First-principles data

According to r2SCAN, the (10-1) surface plane of Cu8In7CrSe8S8 (C2, no. 5) has a surface energy per unit area of 0.5 J/m2.
At the r2SCAN level, TbCd3 (P6_3/mmc, no. 194) shows a shear modulus of elasticity of 21 GPa and a Young's modulus E of 56 GPa.
At the r2SCAN level, Sr2NbO4Cl (Pbcm, no. 57) shows an electronic dielectric permittivity εel (r2SCAN meta-GGA) of 3.09.
At the HSE06 level, BaAu2SnSe4 (I222) shows a ΔEf of -0.8 eV/atom.
At the r2SCAN+D4 level, Tb2GeCl2 (P-3m1, no. 164) shows a ΔEf of -2.0 eV/atom.
According to r2SCAN, the (001) surface plane of MgAl2S4 (Imma, no. 74) has a surface energy per unit area of 0.4 J/m2.
At the the study of a defect (r2SCAN, against HSE06's band edges) level, Co on Y's site in Ba3Y2O6 (I4/mmm) shows a formation energy of the defect with the Fermi level at mid-gap, under growth conditions that favour it of 0.57 eV.
According to r2SCAN, the (010) surface plane of alpha-Fe6Ga5 has a surface energy per unit area of 1.7 J/m2.
At the an estimate of Ce³⁺'s light (r2SCAN+U ΔSCF and a learned potential's force constants, scaled to measurement) level, Rb2Ba3I8 (C2/m, no. 12) shows an estimated Ce³⁺ 5d→4f emission energy of 3.06 eV.
At the r2SCAN level, ScCd2 (P6/mmm, no. 191) shows a net magnetization of 0.2 μB per atom.
According to r2SCAN+rVV10, Mg3HgS4 (I-42m) has a bulk elastic modulus of 61 GPa.
At the RPBE level, the (105) surface plane of In3SbTe2 (Immm, no. 71) shows a WF of 4.4 eV.
According to r2SCAN, Sr2P2S6 (P21/c) has a theoretical bandgap of 3.5 eV.
According to r2SCAN, Y2GeO5 (C2/c, no. 15) has a theoretical bandgap of 4.8 eV.
According to r2SCAN+rVV10, layered Cs3Sb2I9 has a net magnetization of 0.0 μB per atom.
At the DD-RSH-CAM with spin-orbit coupling level, scheelite-type ZrGeO4 shows a theoretical bandgap of 6.9 eV.
According to RPA on RPBE's orbitals, for r2SCAN+rVV10's lowest face, Ti3NbTl2C2 (P3m1, no. 156) has a RPA surface energy of 1.95 J/m2.
According to r2SCAN, stannite-type Ag2ZnGeS4 has a lowest formation energy of an AB + BA antisite defect pair of 0.42 eV.
According to r2SCAN, Sc3RuSi3 (Pnma, no. 62) has a ΔEf of -0.9 eV/atom.
According to r2SCAN+rVV10, Sn2OF5 (C2/m) has a ΔEf of -2.5 eV/atom.
According to r2SCAN+rVV10, the (01-11) surface plane of Ho2O2Se (P-3m1, no. 164) (remark: 4f levels left out) has an electron affinity (semilocal DFT) of 2.64 eV and a semilocal IP of 5.16 eV.
At the r2SCAN+rVV10 level, Hf2CuGa3 (Cm, no. 8) shows a volume of 16 Å³ per atom.
According to r2SCAN, FeCo5 (Cmmm) has a ΔEf of 0.0 eV/atom.
According to HSEsol, Sn11ReO24 (Pmmm, no. 47) has a net magnetization of 0.0 μB per atom.